First-principles data

HSE06@PBE predicts that a sheet of CaBiS2F (P4/nmm) (1 layer) has a calculated minimum direct energy gap of 1.153 eV.
LDA predicts that a 2D form of Bi₃Sb₂AsSe₃Te₆ (remark: doubtful: it includes the strain energy of another functional's geometry) has a mixing enthalpy ΔH_mix with respect to BiSbSeTe₂ and BiAsSeTe₂ in the same 2D structure of 8.405 meV atom⁻¹.
rev-vdW-DF2 predicts that Se substituting for Te (next to 3 Sb) in GeSb2Te4 (R3m) (1 in 16) has a unit cell dimension a of 4.265 Å, a lattice parameter c of 41.14 Å, an average distance from the dopant site to its 3 nearest neighbors of 2.839 Å and a ΔV/V (per-atom volumes) of -0.950 %.
r2SCANh gives GaAlB2N4 (P3m1) a calculated maximum gap around the Fermi energy of 4.793 eV and a calculated highest occupied to lowest unoccupied eigenvalue gap of 4.793 eV.
PBEsol gives ordered Mg₀.₂₅Zn₀.₇₅Te (P6₃mc, No. 186) (remark: doubtful: it includes the strain energy of another functional's geometry) a ΔEf of -0.5 eV per atom.
PBE predicts that Sr-site Ba in strontium disilicide (SrSi₂) (P4₁32, No. 213) (25% Ba) has a calculated highest occupied to lowest unoccupied eigenvalue gap of 0.018 eV.
PBE predicts that D022 vanadium trialuminide has an atomic volume of 15 Å^3/atom.
LDA predicts that a 2D form of 2H-tin disulfide (P-3m1, No. 164) (4 layers) has a hole effective mass mh* harmonically averaged over directions of 1.716 m0.
WC predicts that TiVCN (P4/mmm, No. 123) (remark: doubtful: it includes the strain energy of another functional's geometry) has a ΔEf of -1.2 eV per atom.
PBEsol gives MnFe₂Pt₃Ni₆ (Pmm2, No. 25) a unit cell dimension a of 3.633 Å, a cell length b of 3.636 Å and a lattice parameter c of 10.93 Å.
PBE+D3(BJ) gives Se-site As (next to 1 Hf and 2 Ti) in HfTiS₂Se₂ (Pm, No. 6) (1 in 8) a unit cell dimension a of 5.748 Å, a cell length b of 3.546 Å, a lattice parameter c of 6.149 Å, an average distance from the dopant site to its 3 nearest neighbors of 2.594 Å and a ΔV/V (per-atom volumes) of -1.726 %.
PBE+D3(BJ) predicts that a 2D form of 1T-PtSSe (2 layers) (remark: doubtful) has a conduction band minimum below the vacuum level of 5.3 eV.